Calculated properties

| compound | case | theory | remark | effective coordination number in cation layer 1 from the surface, averaged over both faces | effective coordination number in cation layer 2 from the surface, averaged over both faces | effective coordination number in cation layer 3 from the surface, averaged over both faces |
|---|---|---|---|---|---|---|
| isolated slab with 6 metal-atom layers built from bulk P21/c ZrO<sub>2</sub> in the (010) orientation | top and bottom surfaces each with 1 × (3 O exchanged for 2 N) per 27 Å² cell | r2SCAN+rVV10 | not checked against measurements | 4.6 | 6.0 | 6.7 |